DFT results

| formula | symmetry | system | method | remark | result |
|---|---|---|---|---|---|
| CuO2Br | R-3m | (11-20) surface, 6.3 Å film | r2SCAN meta-GGA | - | total magnetic moment per atom 0.27 μB per atom |
| Ti$_{5}$Ta$_{2}$Pd | Fmm2, no. 42 | - | r2SCAN+D3(BJ) | - | electronic DOS in a window of about ±0.4 eV centered on the Fermi energy 1.240 states/eV per atom |
| MnCoPd$_{2}$Ni$_{6}$ | C2, no. 5 | - | MACE-MPA-0 (machine-learned potential) | - | arithmetic mean of the Voigt and Reuss shear moduli 79.28 GPa; E$_{Hill}$ 206.7 GPa; highest phonon frequency at q = 0 for the cell used in the calculation 258.2 1/cm; ΔH$_{mix}$ relative to CoPdNi$_{3}$ (Imm2) and MnPdNi$_{3}$ (Imm2) 1.634 meV atom⁻¹; Poisson's ratio (Voigt–Reuss–Hill average) 0.303; speed of sound (longitudinal, polycrystalline) 5.512 km s⁻¹ |
| Ca$_{2}$AsH | P4/nmm, no. 129 | (100) surface, t$_{film}$ = 8.7 Å | r2SCAN meta-GGA | - | surface energy per unit area 0.66 J/m2 |
| BaY2O2 | I4/mmm | (101) surface, 7.7 Å film | r2SCAN+rVV10 | - | surface energy per unit area 0.81 J/m2 |
| TiWCo$_{3}$Al$_{3}$ | P-4m2, no. 115 | point defect Ni$_\text{Co}$ (next to 4 Al, 4 Co and 4 W), 1 of 12 replaced | HISS | - | electronic DOS in a window of about ±0.4 eV centered on the Fermi energy 0.239 states/eV per atom; spin polarization around the Fermi energy -20.15 %; net spin magnetization integrated over the cell 26.71 Bohr magnetons; maximum atom-resolved spin moment 2.303 Bohr magnetons |
| MoCoNi$_{2}$ | I4/mmm, no. 139 | (100) surface, t$_{film}$ = 5.2 Å | EAM (force field) | - | surface energy per unit area 1.90 J/m2 |
| NpAs$_{2}$ | P4/nmm, no. 129 | (100) surface, t$_{film}$ = 7.8 Å | DFT (PBEsol) | - | WF 3.88 eV |
| BaPdSbO6 | #149 | - | mBEEF | - | electronic DOS in a window of about ±0.2 eV centered on the Fermi energy 0.821 states/eV per atom |
| Ti$_{3}$Ta$_{2}$NbRu$_{6}$ | Fmm2, no. 42 | - | r2SCAN meta-GGA | - | electronic DOS in a window of about ±0.4 eV centered on the Fermi energy 1.037 states/eV per atom |
| Y$_{3}$Cu$_{2}$Ga$_{7}$ | R-3m, no. 166 | - | SOGGA | - | electronic DOS in a window of about ±0.4 eV centered on the Fermi energy 0.347 states/eV per atom |
| YGa3Al2 | P-3m1 | (10-10) surface, 3.9 Å film | MS0 | doubtful: it includes the strain energy of another functional's geometry | surface energy per unit area 1.17 J/m2 |
| Ag2Hg6BiSbO12 | R-3 | - | WC | doubtful: it includes the strain energy of another functional's geometry | ΔH$_{mix}$ relative to AgHg$_{3}$SbO$_{6}$ (R-3c) and AgHg$_{3}$BiO$_{6}$ (R-3c) 1.969 meV atom⁻¹ |
| Y$_{2}$RhSi$_{2}$ | C2/m, no. 12 | point defect Pt$_\text{Rh}$, 1 of 6 replaced | r2SCAN meta-GGA | - | electronic DOS in a window of about ±0.4 eV centered on the Fermi energy 0.561 states/eV per atom |
| Rb$_{2}$MgMnF$_{6}$ | Fm-3m, no. 225 | point defect Au$_\text{Mg}$, 1 of 4 replaced | vdW-DF | doubtful: it includes the strain energy of another functional's geometry | energy of substitution 7.92 eV |
| KGeO$_{6}$I | P312, no. 149 | (11-20) surface, t$_{film}$ = 5.0 Å | DFT-LDA | - | E$_{vac}$ − E$_{VBM}$ 6.29 eV |
| BaAu3Bi3 | P63/m | (0001) surface, 9.6 Å film | HSE06 hybrid DFT | - | WF 4.03 eV |
| Ti$_{3}$TaRu$_{2}$ | P4/mmm, no. 123 | - | SOGGA | - | electronic DOS in a window of about ±0.2 eV centered on the Fermi energy 0.666 states/eV per atom |
| Au$_{7}$Ag$_{3}$ | C2/m, no. 12 | - | PET-MAD-S 1.6 (machine-learned potential) | - | volume 17.7 Å3/atom |
| Zr4Se3S | I4mm | - | RPA@r2SCAN | - | formation energy -1.43 eV atom⁻¹ |
| VCrFeGa | F-43m, no. 216 | point defect Zn$_\text{Ga}$, 1 of 8 replaced | DFT (PBEsol) | doubtful | electronic DOS in a window of about ±0.4 eV centered on the Fermi energy 0.721 states/eV per atom; spin polarization around the Fermi energy -67.37 %; net spin magnetization integrated over the cell 16.47 Bohr magnetons; maximum atom-resolved spin moment 1.711 Bohr magnetons |
| Ti$_{2}$Pt$_{3}$Cu$_{3}$ | R32, no. 155 | (10-10) surface, t$_{film}$ = 6.1 Å | r2SCAN+rVV10 | - | WF 4.59 eV |
| Ba2YSnO6 | #225 | - | HSE06 hybrid DFT | - | electronic DOS in a window of about ±0.4 eV centered on the Fermi energy 0.617 states/eV per atom; arithmetic mean of the Voigt and Reuss shear moduli 62.10 GPa; E$_{Hill}$ 161.0 GPa; elastic stiffness c11 250.1 GPa; elastic stiffness c12 72.25 GPa; elastic stiffness c44 48.67 GPa |
| CrB | Cmcm | (100) surface, 5.8 Å film | r2SCAN meta-GGA | - | surface energy per unit area 4.33 J/m2 |
| V$_{12}$AuSi$_{3}$ | Pmmm, no. 47 | point defect Ta$_\text{V}$ (site 4 of 5), 1 of 24 replaced | SG4 | - | electronic DOS in a window of about ±0.4 eV centered on the Fermi energy 1.191 states/eV per atom |
| La$_{4}$Fe$_{2}$AlGaC$_{2}$ | I4/mmm, no. 139 | - | HSE06 hybrid DFT | - | total magnetic moment per atom 0.50 μB per atom |
| BaCaGa2Si2 | P63/mmc | neutral Ga vacancy, 36-atom cell, from the pure elements | r2SCAN+SOC | - | E$_{form}$ 1.50 eV |
| SrAgBiSe3 | P21/m | neutral Bi vacancy, 24-atom cell, from the pure elements | DFT-LDA | doubtful: it includes the strain energy of another functional's geometry | E$_{form}$ 3.62 eV |
| NbNi$_{4}$P$_{2}$ | P4$_{2}$/mnm, no. 136 | (001) surface, t$_{film}$ = 3.5 Å | r2SCAN meta-GGA | - | WF 4.73 eV |
| MgTi$_{2}$Pd$_{4}$Zn | R-3m, no. 166 | neutral point defect Pd$_\text{Mg}$, vs. pure elements, 32 atoms/cell | DFT-LDA | doubtful: it includes the strain energy of another functional's geometry | E$_{form}$ 0.49 eV |
| HfNi4P2 | P42/mnm | (001) surface, 3.5 Å film | DFT (PBEsol) | - | surface energy per unit area 2.21 J/m2 |
| Rb$_{2}$CdZnF$_{6}$ | Fm-3m, no. 225 | - | r2SCAN meta-GGA | - | median energy of optical transitions 15.26 eV |